Simulation summary

* ZnSrBaF6 in P-31c: r2SCAN shifted to the HSE06 gap refractive index for 589 nm light polarised normal to the c axis 1.45, refractive index along the c axis at 589 nm 1.44
* PrPbTlBr6 in P-31c: r2SCAN+rVV10 shifted to the HSE06 gap refractive index for 589 nm light polarised normal to the c axis 2.09, refractive index along the c axis at 589 nm 2.04
* Ga4CaSrO8 in Imm2: r2SCAN shifted to the HSE06 gap refractive index for 589 nm light polarised parallel to the a-axis 1.75, b-axis refractive index at 589 nm 1.80, refractive index along the c axis at 589 nm 1.79
* AgSe2Br6 in P-1: r2SCAN+rVV10 shifted to the HSE06 gap index of refraction at 51° to the b-axis for a wavelength of 589 nm 0.30, refractive index (589 nm, 27° from c) 2.21, index of refraction at 40° to the b-axis for a wavelength of 589 nm 2.81
* PaCaLi2F8 in I-4: r2SCAN shifted to the HSE06 gap refractive index for 589 nm light polarised normal to the c axis 1.48, refractive index along the c axis at 589 nm 1.51
* Na3SiO3(OH)·H2O in P2_1/c: r2SCAN shifted to the HSE06 gap refractive index (589 nm, 32° from c) 1.51, b-axis refractive index at 589 nm 1.52, refractive index n at 17° from [100] (λ = 589 nm) 1.53
* RuZrLi4O6 in C2: r2SCAN shifted to the HSE06 gap 589 nm index of refraction with vibration direction nearly normal to (001) 2.07, refractive index n at 9° from [100] (λ = 589 nm) 2.29, b-axis refractive index at 589 nm 2.57
* SrIrVO6 in C2: r2SCAN shifted to the HSE06 gap refractive index at 589 nm for light polarized almost perpendicular to the bc plane 2.27, refractive index (589 nm, 10° from c) 2.87, b-axis refractive index at 589 nm 3.02
* Rb2TeO4 in C2/m: r2SCAN shifted to the HSE06 gap refractive index (589 nm, 40° from c) 1.66, b-axis refractive index at 589 nm 1.66, refractive index n at 14° from [100] (λ = 589 nm) 1.67
* CaV3O(PO4)3 in P21: r2SCAN+U shifted to the HSE06 gap b-axis refractive index at 589 nm 1.80, refractive index (589 nm, 20° from c) 1.81, refractive index n at 30° from [100] (λ = 589 nm) 1.85
* PuSm3Rb4S8 in R-3m: r2SCAN+rVV10 shifted to the HSE06 gap refractive index for 589 nm light polarised normal to the c axis 2.25, refractive index along the c axis at 589 nm 2.09
* XeNO3F in P2_1/c: r2SCAN+rVV10 shifted to the HSE06 gap refractive index (589 nm, 34° from c) 1.68, b-axis refractive index at 589 nm 1.74, refractive index n at 33° from [100] (λ = 589 nm) 2.16
* KIn5Br6 in C2/m: r2SCAN+rVV10 shifted to the HSE06 gap refractive index n at 51° from [100] (λ = 589 nm) 2.60, b-axis refractive index at 589 nm 2.61, refractive index (589 nm, 31° from c) 2.63
* NpTlLi2O6 in R3: r2SCAN shifted to the HSE06 gap refractive index for 589 nm light polarised normal to the c axis 2.42, refractive index along the c axis at 589 nm 2.41
* C18H30O24Zn3 in C2: r2SCAN+rVV10 shifted to the HSE06 gap refractive index (589 nm, 14° from c) 1.53, refractive index n at 35° from [100] (λ = 589 nm) 1.82, b-axis refractive index at 589 nm 1.84
* ulexite (NaCaB5O6(OH)6·5H2O): r2SCAN+rVV10 shifted to the HSE06 gap refractive index (589 nm, 37° from c) 1.51, refractive index n at 21° from [100] (λ = 589 nm) 1.52, index of refraction at 42° to the b-axis for a wavelength of 589 nm 1.54
* CsLi2Sb in Pmmn: r2SCAN+rVV10 shifted to the HSE06 gap refractive index for 589 nm light polarised parallel to the a-axis 2.85, b-axis refractive index at 589 nm 3.23, refractive index along the c axis at 589 nm 3.06
* RaWP2O8 in C2/m: r2SCAN+U shifted to the HSE06 gap index of refraction at 13° to the b-axis for a wavelength of 589 nm 1.80, refractive index (589 nm, 26° from c) 1.81, refractive index n at 29° from [100] (λ = 589 nm) 1.86
* Ga2ZnSe2S2 in P1: r2SCAN shifted to the HSE06 gap refractive index n at 23° from [100] (λ = 589 nm) 2.58, index of refraction at 30° to the b-axis for a wavelength of 589 nm 2.60, refractive index (589 nm, 40° from c) 2.62
* AgSb2 in P2_1/c: r2SCAN+rVV10 shifted to the HSE06 gap refractive index (589 nm, 16° from c) 4.20, refractive index n at 38° from [100] (λ = 589 nm) 4.61, b-axis refractive index at 589 nm 4.94
* gibbsite AlO3H3 in P2_1/c: r2SCAN+rVV10 shifted to the HSE06 gap b-axis refractive index at 589 nm 1.56, refractive index n at 15° from [100] (λ = 589 nm) 1.57, refractive index (589 nm, 55° from c) 1.59; vs expt.: refractive index 1.58 (gibbsite, at 589 nm)
* C9H11FN6O2 in P-1: r2SCAN+rVV10 shifted to the HSE06 gap refractive index n at 43° from [100] (λ = 589 nm) 1.47, refractive index (589 nm, 15° from c) 1.84, index of refraction at 38° to the b-axis for a wavelength of 589 nm 2.02
* Cr3BaCsF12 in C2/c: r2SCAN+U shifted to the HSE06 gap refractive index n at 18° from [100] (λ = 589 nm) 1.52, index of refraction at 18° to the b-axis for a wavelength of 589 nm 1.52, refractive index at 589 nm normal to the ab plane 1.56
* Tl3BiPu2Te6 in C2/m: r2SCAN+rVV10 shifted to the HSE06 gap refractive index n at 52° from [100] (λ = 589 nm) 4.26, b-axis refractive index at 589 nm 4.34, refractive index (589 nm, 33° from c) 4.36
* ZrTaO4 in I41md: r2SCAN shifted to the HSE06 gap refractive index for 589 nm light polarised normal to the c axis 0.92, refractive index along the c axis at 589 nm 1.42
* La3MgAlS7 in P63: r2SCAN shifted to the HSE06 gap refractive index for 589 nm light polarised normal to the c axis 2.54, refractive index along the c axis at 589 nm 2.50
* CuPr2RbS4 in Cmcm: r2SCAN+rVV10 shifted to the HSE06 gap refractive index for 589 nm light polarised parallel to the a-axis 2.58, b-axis refractive index at 589 nm 2.46, refractive index along the c axis at 589 nm 2.68
* ULi6O6 in R-3m: r2SCAN shifted to the HSE06 gap refractive index for 589 nm light polarised normal to the c axis 1.82, refractive index along the c axis at 589 nm 1.75
* C2H8CaO6P2 in C2/c: r2SCAN+rVV10 shifted to the HSE06 gap refractive index along a* (λ = 589 nm) 1.56, b-axis refractive index at 589 nm 1.58, refractive index along the c axis at 589 nm 1.58
* CsIBr2 in R-3m: r2SCAN+rVV10 shifted to the HSE06 gap refractive index for 589 nm light polarised normal to the c axis 1.51, refractive index along the c axis at 589 nm 2.26
* CaNa4P6O18 in C2/c: r2SCAN shifted to the HSE06 gap refractive index n at 46° from [100] (λ = 589 nm) 1.55, b-axis refractive index at 589 nm 1.55, refractive index (589 nm, 40° from c) 1.58; vs expt.: CaNa4P6O18 (phase not stated): refractive index 1.518 (at 589 nm, least principal value)
* CaNiS2O8 in C2/m: r2SCAN+U shifted to the HSE06 gap refractive index n at 4° from [100] (λ = 589 nm) 1.65, b-axis refractive index at 589 nm 1.66, 589 nm index of refraction with vibration direction nearly normal to (001) 1.68